Computed values

Task: estimate the transition-state theory on rev-vdW-DF2//r2SCAN+rVV10 (no better than guessing on published processes) result for the initial uptake of MoCl5 after the inhibitor acetylacetone (enol) (100 Pa; a full layer wherever it stays) on clean C54-type TiSi$_2$(001) in comparison with amorphous SiO$_2$ at a surface OH concentration of 4.1 per nm² (precursor at 10 Pa) (remark: this method missed its lab check on sticking probabilities; first steps on ideal surfaces, not a film's selectivity; one patch of a glass that a learned potential made; the slab has a lower form; this approach missed its lab check on selectivity; uptake on SiO2 may be too low; uptake on TiSi2(001) may be too high).
Answer: log10 of the uptake rate on TiSi$_2$(001) over that on SiO$_2$ at 250 °C 2.0

Q: What does r2SCAN+rVV10 give for RuO4 adsorbed on 4H-SiC(0001), with one H on each top Si atom (coverage 1.02 per nm², intact) (remark: at best metastable, as a reacted form is lower in r2SCAN+rVV10)?
A: The substrate deformation energy E$_{def}$,sub is 0.00 eV, the ΔE$_{def}$ of the adsorbate is 0.00 eV, the interaction energy between the deformed adsorbate and the deformed surface is -0.28 eV, the ΔE$_c$,nl on adsorption (nonlocal dispersion term) is -0.20 eV, the ZPE change on adsorption is 0.01 eV and the highest harmonic ν̃ of the adsorbate is 986 cm⁻¹.

Q: What does harmonic transition-state theory on RPBE//rev-vdW-DF2 give for the reaction TiCpCl3* + SiH3* → TiCpCl2* + SiH3Cl* on Si-terminated C54-TiSi2(111) (remark: only an estimate, as no saddle converged)?
A: The log10 k$_{fwd}$ (s⁻¹ per site, unit coverages) at 200 °C is 1.2, the log10 k$_{fwd}$ (s⁻¹ per site, unit coverages) at 300 °C is 3.0 and the log10 k$_{fwd}$ (s⁻¹ per site, unit coverages) at 400 °C is 4.3.

Task: estimate the RPBE on r2SCAN geometries result for the coherent (111) twin boundary in Au (Fm$\bar{3}$m) (remark: not checked against measurements).
Answer: planar fault energy 12.3 mJ/m²

Q: What does TASK give for missing N atom near the interface of a Si$_3$N$_4$ film on Si(001) (2.4 Å into the amorphous Si3N4 from interface 1, at a site bonded to 3 Si) (remark: one site in one model; one charge is only metastable; includes a wider rearrangement of the stack; not converged with the cell's size; the same calculation in HSE06 missed its lab check)?
A: The (+1/0) charge transition level above the Si VBM is 1.16 eV.

Q: What does r2SCAN ΔSCF on HSE06 geometries give for a Si atom (bonded to 1 O at 1.66 Å, 1 N at 1.80 Å and 2 Si at 2.37 to 2.45 Å; 0.8 Å into the Si from the interface) in a stack of Si2N2O on Si(001) (remark: atoms' shifts narrowly missed their lab check; one small model of the interface; the frozen core made Si's shifts 12% too large in test molecules)?
A: The Si 2p core-electron binding energy shift (ΔCEBE), with the average inside the silicon set to zero is 1.98 eV.

Q: What does r2SCAN+rVV10 give for the reaction [C4H9S]* + MoOF4 → F* + [C4H9S]MoOF3* at a full inhibitor layer of butanethiol (bound by BuSH → C4H9S* + ½ H2; 5.9 per nm²), less one molecule per cell, on clean Mo(110) surface (1.54 nm² cell) (remark: not checked against measurements)?
A: The energy of the adsorbed products relative to the separated reactants is -3.39 eV and the ΔE$_{rxn}$ (separated reactants → separated products) is 1.47 eV.

Task: estimate the HSE06 result for V_Ga + H near the interface of an amorphous HfO$_2$ film on amorphous InGa$_3$Zn$_2$O$_8$ (3.0 Å into the amorphous InGa3Zn2O8 from interface 1) (remark: one site in one model; a metastable level; the passivant doesn't stay bonded at the defect; the defect moves or rebonds away from this site; includes a wider rearrangement of the stack; this method missed its lab check).
Answer: E(+3/+2) − E$_V$, with E$_V$ of amorphous InGa$_3$Zn$_2$O$_8$ 1.29 eV